crystal, system, method, interatomic distance of the newly created H-Ga bond in the reaction product [Å]
otherwise unpassivated GaSb(110) surface, "reaction Ga(C2H5)2* → GaC2H5* + H* + C2H4(g) (β-hydride elimination; the group's β H atom goes to a surface Ga atom that is three or more bonds from its site) at two bonded surface atoms (Ga-H and Sb-Ga(C2H5)2), 1.58 nm² surface cell", r2SCAN+rVV10, 1.98